Be(OH)2 (P212121)
functional: r²SCAN
average phonon frequency of the Be atoms: 688 1/cm
average phonon frequency of the O atoms: 482 1/cm
average phonon frequency of the H atoms: 1726 1/cm